GaNiPt2 (I4/mmm, #139) by r2SCAN meta-GGA → bulk elastic modulus 217 GPa
NbMg2N3 (P4_2/mnm, #136) by r2SCAN meta-GGA → bulk elastic modulus 109 GPa